otherwise H-covered Si(001)-2×1, reaction PH2* + H* → PH* + H2(g) (elimination from an adsorbed fragment; the group's H leaves with the other site's H) at the two atoms of one dimer (Ge-PH2 and Ge-H), 2.36 nm² cell / r2SCAN+rVV10 / ZPE correction to the barrier -0.12 eV
gaseous TaF3(NH2)⁺, singlet, cation of: amidotrifluorotantalum / ωB97X-D3(BJ) / zero-point vibrational energy (ZPVE) 0.869 eV / harmonic wavenumber of the lowest-frequency vibration 36 cm⁻¹ / harmonic wavenumber of the highest-frequency mode 3581 cm⁻¹
amorphous Ga-Zn-O with Ga:Zn = 1:2, Zn atom (bonded to 4 O; 3.42 Å from the defect) at an O vacancy holding two H (charge +2; as one H on metal and a hydroxyl; the missing O was bonded to 2 Ga and 1 Zn; nearest metals Ga at 1.8 Å, Ga at 1.9 Å, Zn at 2.3 Å, Zn at 2.7 Å and Zn at 3.6 Å) / r2SCAN (remark: not checked against measurements; a learned potential made the glass; without the cell's charged background, about 0.2 eV higher per unit of positive charge; with the core hole its sign may differ) / initial-state Zn 1s core-level binding energy shift relative to the Zn average in the defect-free film 0.34 eV / Zn 1s BE shift (initial state only, same atom, defective minus pristine) 0.07 eV
reaction TiCl(a) → Ti(a) + Cl(a) on TiN(100) with a mixed N/Ti termination / harmonic transition-state theory on optB88-vdW//rev-vdW-DF2 (remark: the same calculation in rev-vdW-DF2 missed its lab check on barriers) / log10 of the forward rate constant in s⁻¹ at 200 °C 0.7 / log10 of the forward rate constant in s⁻¹ at 300 °C 2.8 / log10 of the forward rate constant in s⁻¹ at 400 °C 4.3 / log10 of the reverse rate coefficient in s⁻¹ per surface site at 300 °C, for unit coverages of the reacting species 12.1